DFT results

[DFT (r2SCAN)] In-Ga-Zn oxide (amorphous, 1:1:2 metal atomic ratio), O atom (bonded to 2 In and 2 Zn; 3.54 Å from the defect) at an O vacancy (charge +2; the missing O was bonded to 1 Ga and 3 Zn; nearest metals Zn at 2.1 Å, Zn at 2.3 Å, Ga at 2.9 Å, Zn at 2.9 Å and Zn at 3.4 Å) (remark: such values missed their lab check; a learned potential made the glass): quadrupole coupling C_Q of ¹⁷O = 1.70 MHz, field-gradient asymmetry η = 0.49
[LC-ωPBE-D3(BJ)/SMD//B3LYP-D4] reaction of HF with SiF3–NHSi(CH3)3 (model compound for SiCN) that cleaves the Si–N linkage in aqueous solution, 3 additional explicit water molecules, 1 M etchant, associative mechanism (remark: this method missed its lab check): Gibbs energy of the reactant complex relative to the separated reactants (25 °C) = 30.2 kJ/mol, Gibbs energy of the first transition state relative to the separated reactants (Si-F forms and 2 H transfers, 25 °C) = 36.4 kJ/mol, Gibbs energy of the first intermediate relative to the separated reactants (adduct, 25 °C) = 7.6 kJ/mol, Gibbs energy of the second intermediate relative to the separated reactants (adduct, 25 °C) = -28.1 kJ/mol, Gibbs energy of the third transition state relative to the separated reactants (Si-O forms, 25 °C) = -13.4 kJ/mol, Gibbs energy of the third intermediate relative to the separated reactants (adduct, 25 °C) = -53.8 kJ/mol